We ran r2SCAN+D3(BJ) on C6 Cl2 P2 S4 (P21/c) and found that its calculated bandgap energy is 0.21 eV.